DFT results

## L12 AgAu₃, biaxial ε∥ = +0.5%, (001) plane
BLYP results
electronic DOS in a window of about ±0.2 eV centered on the Fermi energy: 0.300 states/eV per atom
average Fermi velocity: 10.33 10⁵ m/s
ΔE vs. the undeformed cell: 0.269 meV atom⁻¹
mean biaxial stress (tension positive): 0.374 GPa

## CuRu (P3m1, trigonal)
revPBE results
electronic DOS in a window of about ±0.2 eV centered on the Fermi energy: 1.071 states/eV per atom

## AsGa₃InSb₃ (R3m, rhombohedral)
WC results
remark: doubtful
electronic DOS in a window of about ±0.2 eV centered on the Fermi energy: 0.036 states/eV per atom

## AgInPt₆ (P4/mmm, tetragonal), +2% equibiaxial strain in (110), other strain components zero
DFT-PBEsol results
electronic DOS in a window of about ±0.2 eV centered on the Fermi energy: 0.933 states/eV per atom
ΔE vs. the undeformed cell: 18.29 meV atom⁻¹
mean biaxial stress (tension positive): 9.025 GPa

## SrHfRu4Si4 (C2/m), -0.8% biaxial strain in the (010) plane
DFT-PBEsol results
electronic DOS in a window of about ±0.2 eV centered on the Fermi energy: 0.487 states/eV per atom
ΔE vs. the undeformed cell: 1.775 meV atom⁻¹
mean biaxial stress (tension positive): -2.131 GPa

## BN₂Sc (P4/mmm, tetragonal)
DFT-PBE results
remark: doubtful
electronic DOS in a window of about ±0.2 eV centered on the Fermi energy: 0.174 states/eV per atom

## Co₃Cr (R3̄m, rhombohedral)
vdW-DF results
electronic DOS in a window of about ±0.2 eV centered on the Fermi energy: 1.489 states/eV per atom
average Fermi velocity: 2.592 10⁵ m/s
spin polarisation of the electronic states near the Fermi level: -26.45 %
largest on-site spin moment: 1.562 μ_B

## PtS₄Ta (P2/m, monoclinic)
RPBE results
electronic DOS in a window of about ±0.2 eV centered on the Fermi energy: 0.573 states/eV per atom

## AlAsGaN (R3m, rhombohedral), -0.5% uniaxial deformation along [0001]
DFT (r2SCAN) results
electronic DOS in a window of about ±0.2 eV centered on the Fermi energy: 0.119 states/eV per atom

## SeSnTe (P3m1, trigonal), -0.75% uniaxial deformation along [11̄00]
PBE+D3(BJ) results
electronic DOS in a window of about ±0.2 eV centered on the Fermi energy: 0.505 states/eV per atom
average Fermi velocity: 6.857 10⁵ m/s
ΔE vs. the undeformed cell: 0.210 meV atom⁻¹
axial stress under uniaxial loading (tensile positive): -0.353 GPa

## rhombohedral nickel monoselenide
optB86b-vdW results
electronic DOS in a window of about ±0.2 eV centered on the Fermi energy: 0.549 states/eV per atom

## GaAlP2N4 (Pmm2)
PBEsol+D3(BJ) results
electronic DOS in a window of about ±0.2 eV centered on the Fermi energy: 0.132 states/eV per atom